Q: What does GGA-PBEsol give for CuPt-ordered In2PAs (space group R3m)?
A: The lowest optical phonon at the zone centre (negative if imaginary) is 46.28 cm⁻¹.

Q: What does DFT-LDA give for ordered Sc0.25Al0.75N (space group Pm-3m)?
A: The lowest optical phonon at the zone centre (negative if imaginary) is 259.8 cm⁻¹.